First-principles data

At the HSE06 level, a pair made of B substituting for Ga and As substituting for N in wurtzite GaN (P6₃mc) (charge +1, spin 1/2, about Cs symmetry, nucleus: N with 1 B at 1.57 Å and 3 Ga at 2.01 to 2.06 Å, 2.87 Å from the atom with the most spin, mean of 3 alike) shows an isotropic ¹⁴N hyperfine coupling a of 11.7 MHz, an axial ¹⁴N hyperfine coupling b (A∥ = a + 2b) of 4.63 MHz, a quadrupole coupling eQVzz/h of ¹⁴N of -0.95 MHz, a field-gradient asymmetry η of 0.45, a net spin on the atom (in its Voronoi cell) of 0.089 electrons and a net s spin on the atom (in its PAW sphere) of 0.005 electrons.
According to HSE06, Ca on Al's site next to Ti on Al's site in wurtzite AlN (P63mc) (charge +1, spin 1/2, about C1 symmetry, nucleus: N with 4 Al at 1.85 to 1.90 Å, 2.77 Å from the atom with the most spin) has an isotropic ¹⁴N hyperfine coupling a of 4.23 MHz, an axial ¹⁴N hyperfine coupling b (A∥ = a + 2b) of 3.68 MHz, a quadrupole coupling eQVzz/h of ¹⁴N of -0.09 MHz, a net spin on the atom (in its Voronoi cell) of 0.064 electrons, a net s spin on the atom (in its PAW sphere) of 0.002 electrons and a net p spin on the atom (in its PAW sphere) of 0.048 electrons.